formula  case  functional  remark  Co 2p3/2 chemical shift referenced to the substrate's own Co 2p3/2 line [eV]
bare Co(0001)  surface Co atom (bonded to 9 Co, and to P of the adsorbate; 0.1 Å above the adsorbate-free surface's top heavy atom) beside intact adsorbed PH3, coverage 1.19 per nm²  PBEsol ΔSCF on r²SCAN+rVV10 geometries  its lab check passed, but had no case like this; at best metastable, as a reacted form is lower; about the mean of a spin-split line  -0.05